Computed values

At the r2SCAN+rVV10 level, the reaction O-AlH2(NEtMe2)* + H2O → O-AlH(OH)(NEtMe2)* + H2 (co-reactant's ligand exchange; following O-H* + AlH3(NEtMe2) → O-AlH2(NEtMe2)* + H2; the grafted Al is bonded to one O of the surface) on α-cristobalite SiO2(101) with 4.9 single silanols per nm² (1.63 nm² cell) shows a TS bond length of the new Al-O bond of 1.89 Å, a TS bond length of the new H-O bond of 1.57 Å, a H–H separation in the transition state (bond formed in the reaction) of 0.88 Å, a transition-state O-H bond length, shorter of the two bonds broken of 1.02 Å, an interatomic O-H distance at the TS for the longer of two bonds that break of 1.38 Å and a TS bond length of the scissile Al-H bond of 1.86 Å. According to r2SCAN+rVV10, the reaction AlMe2(OiPr) → AlMe(OiPr)* + Me* (dissociative adsorption) on pristine wurtzite ZnO(10-10) (1.34 nm² cell) has a d(Al–O) at the TS (bond formed) of 1.73 Å, a d(C–Zn) at the TS (bond formed) of 2.00 Å, a d(Al–C) at the TS (bond cleaved) of 2.77 Å and a lower bound on ν$_{imag}$ at the transition state of 58 cm-1.